Calculated properties

B3LYP predicts that Pb₃S₂Se (P3̄m1) has a computed energy band gap of 1.53 eV.